DFT results

Formula  Space group  Case  experimental value  Functional  Theoretical band gap E_g [eV]
1T-PtS2  No. 164  based on the r²SCAN-rVV10 crystal structure  band gap = 0.95 eV (layer-type structure)  DD-r2SCANH with spin-orbit coupling  1.2
CsCl-type AuCs  -  r²SCAN-relaxed geometry  optical gap = 2.5 eV (strong excitonic absorption threshold, weaker absorption at lower energies, optical absorption)  QSGW  2.9
rock-salt EuTe  Fm-3m  -  optical gap = 2.0 eV (4f-5d edge, optical spectroscopy)  revPBE  0.0
PbCl2-type S2Th  -  -  -  LAK  2.0